- Sr2MoO5 (P1, #1): r²SCAN depth of the self-trapped hole's level 1.66 eV, hole self-trapping energy 0.76 eV, depth of the level of a hole self-trapped on O 1.66 eV
- BiAsO4 (I41/a, #88): r²SCAN energy of formation -1.43 eV per atom [experiment: BiAsO4 (phase not stated): formation enthalpy -795.21 kJ/mol, or -1.3736 eV/atom (298.15 K)]
- ordered In0.125Ga0.875N (Cm, #8): r2SCAN+rVV10 shear modulus 102 GPa, Young's modulus 259 GPa
- VSe2I2 (C2/m), (101) surface: r2SCAN+rVV10 surface energy 0.21 J/m²
- NbCuGa (110) (Amm2, #38): r²SCAN surface energy 2.08 J/m²
- U2RuC2 (I4/mmm, #139): r²SCAN energy of formation -0.33 eV per atom
- ZnBeGe2N4 (Pc): derived from HSE06, and from the study of doping limits (r2SCAN, against HSE06's band edges) span between the two doping limits 1.84 eV
- Sc3InO (100) (Pm-3m, #221): r²SCAN (remark: on the Sc2O side of (100), next to Sc) energy of N2's fragments side by side in r2SCAN -5.89 eV
- Li3Ni4Ge2 (P-3m1, #164): r²SCAN density 6.51 g/cm³, energy above competing phases 26 meV/atom, cohesive energy 3.74 eV/atom, states at Fermi level 0.41 per eV per atom
- BaMg2P2 (P-3m1), (10-11) surface: r2SCAN+rVV10 ionization potential 3.80 eV
- Bi4As2S3 (P-3m1, #164): r2SCAN+rVV10 density 7.57 g/cm³, energy above competing phases 60 meV/atom, cohesive energy 3.05 eV/atom
- Cu5Au4Al (P-1): r²SCAN shear modulus 36 GPa, Young's modulus 99 GPa
- Y5Pb3 (P63/mcm, #193): r2SCAN+rVV10 volume 29.0 Å³ per atom
- La2NiIr2 (Cmce, #64): r²SCAN shear modulus 19 GPa, Young's modulus 55 GPa
- Zr8C3N2 (C2/m, #12), S_i: r²SCAN binding energy of one added S atom 3.20 eV, volume that one added S atom takes up 10.9 Å³, change of the cell's net moment with one S atom added 0.00 μB
- RbCuPdS5 (P21/m, #11): HSE06 calculated band gap 2.00 eV
- Pd3Te8 (10-11) (R-3, #148): r2SCAN+rVV10 surface energy 0.52 J/m²
- Hf2NiGa3 (Cm, #8): r²SCAN elongation of the equilibrium shape 1.01, flatness of the equilibrium shape 1.03, share of the equilibrium shape on its main form of face 24.4 %, mean surface energy of the equilibrium shape 1.72 J/m², formation energy of a 5 nm particle -0.348 eV per atom, sphericity of the equilibrium shape 0.95
- CaTa2Ru3 (P4/mmm, #123): r²SCAN density 11.38 g/cm³, energy above competing phases -5 meV/atom, cohesive energy 6.49 eV/atom, states at Fermi level 0.28 per eV per atom
- ordered Sr0.5Ca0.5Al2O4 (Imm2, #44): r²SCAN shear modulus 54 GPa, Young's modulus 137 GPa
- NbSi15B8P8 (111) (C2, #5): r²SCAN (remark: perhaps lowered by a distortion) surface energy 1.49 J/m²
- LaCuSe2 (011) (P21/c, #14): r²SCAN surface energy 0.46 J/m²
- Sc7Al8TaF48 (P-1): r²SCAN volume 13.2 Å³ per atom
- CsCl-type MnNi (110): r²SCAN adsorption energy of O by r2SCAN -0.77 eV, adsorption energy of C by r2SCAN 2.19 eV, adsorption energy of C less that of O by r2SCAN 2.96 eV